DFT results

Formula & Symmetry & System & Method & Remark & Result \\
\hline
surface reaction Co(CH$_2$CCH$_2$)(CO)$_2$_ads → Co(CO)$_2$_ads + CH$_2$CCH$_2$_ads over Co(0001) & - & - & harmonic transition-state theory on r2SCAN+rVV10//rev-vdW-DF2 & the same calculation in rev-vdW-DF2 missed its lab check on barriers; its magnetic state may differ from rev-vdW-DF2's & log10 of the forward rate constant in s⁻¹ (200 °C) 9.4; log10 of the forward rate constant in s⁻¹ (300 °C) 10.1; log10 of the forward rate constant in s⁻¹ (400 °C) 10.5 \\
the gas-phase reaction AlCl2(OMe) → AlCl2 + OMe & - & - & a collision-limit estimate on ωB97M-V//PBE0-D3(BJ) & not checked against measurements & log10 of an upper bound on the high-pressure rate constant in s⁻¹ (200 °C) -33.4; log10 of an upper bound on the high-pressure rate constant in s⁻¹ (300 °C) -24.4; log10 of an upper bound on the high-pressure rate constant in s⁻¹ (400 °C) -18.0 \\
gaseous Ti(SiCl3)F3 & - & - & ωB97X-D3(BJ) & - & dipole moment 0.76 D \\
WCp2 adsorbed on W(110) & - & - & rev-vdW-DF2 & this method missed its lab check & formation energy (against W(s), CH4(g) and H2(g)) 8.27 eV \\
amorphous In-Ga-Zn oxide (In:Ga:Zn = 2:1:1) & - & In atom (bonded to 6 O; 3.90 Å from the defect) at an O vacancy holding one H (charge +1; as H on metal; the missing O was bonded to 1 In, 1 Ga and 1 Zn; nearest metals Ga at 1.8 Å, In at 2.3 Å, Zn at 2.6 Å, Ga at 3.3 Å and Zn at 3.5 Å) & LAK on r2SCAN geometries & such values missed their lab check, which had only other elements; a learned potential made the glass & quadrupole coupling C_Q of ¹¹⁵In 236 MHz \\
outward F diffusion at CoAl(110) (Al/Co termination) & - & F coverage 1.5 nm⁻², lowest-energy subsurface site (depth ≤ 2.15 Å) → lowest-energy adsorption site & RPBE + harmonic transition-state theory on rescaled rev-vdW-DF2 geometries and vibrations & not checked against measurements & log10 of the rate constant in s⁻¹ (200 °C) 12.7; log10 of the rate constant in s⁻¹ (300 °C) 12.8; log10 of the rate constant in s⁻¹ (400 °C) 12.8 \\
the reaction HCOOH* → CHOH* + O* on Ru(0001) precovered with 1.9 (EtCp) per nm² & - & 1.59 nm² cell & optB88-vdW//rev-vdW-DF2 & the same calculation in rev-vdW-DF2 missed its lab check on clean surfaces' barriers; any barrier to entering the layer is left out & energy of the transition state relative to the gas-phase reactant -0.07 eV \\
baddeleyite-type HfO$_2$ & - & (F$_{\mathrm{i}}$ + F$_{\mathrm{O}}$) complex, charge +1, spin 1/2, on the O site with 3 Hf at a mean 2.08 Å, about C1 symmetry, nucleus: Hf with 7 O at 2.04 to 2.24 Å, 4.24 Å from the atom with the most spin & DD-PBE0 on HSE06 geometries & a lower, rearranged state exists & net spin on the atom (in its Voronoi cell) 0.006 electrons \\
loss of one Cl atom from adsorbed AlH$_2$Cl to the surface, forming AlH$_2$* and Cl*, on Al-terminated RuAl(100) & - & - & RPBE//rev-vdW-DF2 & this method puts whole depositions too far uphill & reaction energy (each species adsorbed separately) 0.15 eV \\
zinc-blende Si$_{0.5}$Ge$_{0.5}$ & F$\bar{4}$3m & Cu$_{\mathrm{Si}}$, an ordered alloy, charge 0, spin 1/2, about Cs symmetry, nucleus: Cu with 4 Ge at 2.33 to 2.39 Å, part of the defect, 2.39 Å from the atom with the most spin & DD-PBE0 on HSE06 geometries & transition-metal guests' couplings missed their lab check; not the lowest state that a search found; not HSE06's ground state; probably depends on the cell's size; a mean over unlike nuclei or directions; sensitive to the k-mesh; much of the isotropic part may be the PAW potential's error; rough, as it's sensitive to the k-mesh; the orbital term is left out, and may be large & isotropic ⁶³Cu hyperfine coupling a -32.9 MHz \\
O vacancy decorated with 2 F atoms near the (001) interface of monoclinic HfO$_2$ on amorphous SiO$_2$ & - & located in the monoclinic-phase HfO$_2$, 0.2 Å off interface #1 & r²SCAN & one site in one model; one charge is only metastable; includes a wider rearrangement of the stack; the same calculation in HSE06 missed its lab check & transition level above valence band of monoclinic HfO2 (0/-1) 4.60 eV \\
tetragonal polymorph of Hf$_{0.5}$Zr$_{0.5}$O$_2$ (P42/nmc) with germanium replacing 25% of the host cations & - & stress-free, Hf$_{12}$Zr$_{12}$Ge$_8$O$_{64}$ SQS supercell, one configuration & LDA & not checked against measurements; the tetragonal cell is distorted, and is tetragonal only on average; the cell is held, and may deform if free; the atoms moved further after the cell was relaxed, which leaves some stress & mean optical permittivity 5.16 \\